First-principles data

crystal; space group; system; theory; remark; result
Ta2WRu; P4/mmm; +3% uniaxial deformation along [110]; PET-OMat-S (machine-learned potential); -; "strain energy 11.99 meV per atom; uniaxial tensile stress (negative in compression) 7.755 GPa"
AgCuAu2Sn2; Cmcm; -1.2% biaxial strain in the (001) plane; PET-OMat-S (machine-learned potential); -; "strain energy 1.836 meV per atom; average in-plane stress (tensile positive) -1.217 GPa"
skippenite (Bi2Se2Te); R-3m; -0.8% uniaxial strain along [11-20]; GFN1-xTB (tight binding); -; "strain energy 0.210 meV per atom; uniaxial tensile stress (negative in compression) -0.304 GPa"
ordered Sn1.5Si1.5N4; Pm; +2.4% equibiaxial strain in (010); PET-OMat-S (machine-learned potential); -; "strain energy 16.02 meV per atom; average in-plane stress (tensile positive) 7.701 GPa"
delafossite CuRhO2; R-3m; +1.6% uniaxial strain along [1-100]; r2SCAN; -; "strain energy 1.379 meV per atom; uniaxial tensile stress (negative in compression) 2.577 GPa"
ordered Ge0.5Sn0.5S1.5Se0.5; P3m1; -3% equibiaxial strain in (0001); PET-MAD-S 1.6+D3(BJ) (machine-learned potential); -; "strain energy 21.79 meV per atom; average in-plane stress (tensile positive) -5.500 GPa"
α-Si3N4; P31c; -1% biaxial strain in the (0001) plane; PET-OMat-S (machine-learned potential); -; "strain energy 3.165 meV per atom; average in-plane stress (tensile positive) -4.765 GPa"
ordered Ge0.75Si0.25; R-3m; shear strain of +1.5% between the [11-20] and [1-100] directions; PET-OMat-S (machine-learned potential); -; "strain energy 0.834 meV per atom; shear stress component 0.769 GPa"
Ge2Sb2Te5; Cm; +3.6% biaxial strain in the (100) plane, other dimensions held; PET-OMAD-S (machine-learned potential); -; "strain energy 21.27 meV per atom; average in-plane stress (tensile positive) 2.822 GPa"
Cu2AgSn; Fm-3m; +0.75% equibiaxial strain in (001); MACE-MPA-0 (machine-learned potential); -; "strain energy -0.059 meV per atom; average in-plane stress (tensile positive) -0.073 GPa"
NaNb4O5F; P4/mmm; +2% equibiaxial strain in (001); r2SCAN; doubtful; strain energy 14.80 meV per atom
ordered Zr0.5Ti0.5O2; Cmmm; -2% equibiaxial strain in (001); PET-MAD-S 1.6 (machine-learned potential); -; "strain energy 11.08 meV per atom; average in-plane stress (tensile positive) -7.842 GPa"
ordered AlP0.75As0.25; Pm; -1.5% equibiaxial strain in (100); PBEsol; -; "strain energy 4.951 meV per atom; average in-plane stress (tensile positive) -2.491 GPa"
SnBi2Te4; I-4m2; -1% uniaxial deformation along [001]; MACE-MPA-0 (machine-learned potential); -; "strain energy 0.834 meV per atom; uniaxial tensile stress (negative in compression) -0.763 GPa"
zinc-blende gallium phosphide; -; +1.2% equibiaxial strain in (001); MACE-MPA-0 (machine-learned potential); -; "strain energy 2.237 meV per atom; average in-plane stress (tensile positive) 1.423 GPa"
MoSeTe; -; isolated sheet, biaxial strain ε∥ = +2.4%; PBEsol; -; "strain energy 13.70 meV per atom; mean normal membrane stress (tension positive) 2.741 N/m"